First-principles data

DFT-PBEsol predicts that Pt₅Sn₂ (#123) (uniaxially strained by +2% along [110], zero transverse strain) has a computed energy gap of 0.00 eV.
vdW-DF gives AuCu₂S₂ (#139) a D(E) averaged from about 0.2 eV below to about 0.2 eV above E_F of 0.232 states/eV per atom.